DFT results

1. Al diffusion along the Σ11 (113)[1-10] symmetric tilt grain boundary in bcc Mo: PBEsol (remark: the same calculation in r2SCAN missed its lab check) E_seg relative to the most stable bulk Mo site (negative = bound) -0.34 eV